First-principles data

Task: estimate the r2SCAN shifted to the HSE06 gap result for the sodium mercury gallium fluoride NaHgGaF6 [P-31c].
Answer: refractive index in the long-wavelength limit 1.51, high-frequency dielectric constant 2.27, real part of the complex refractive index at 589 nm 1.52, long-wavelength Δn 0.044, birefringence (λ = 589 nm) 0.047 and Abbe number 57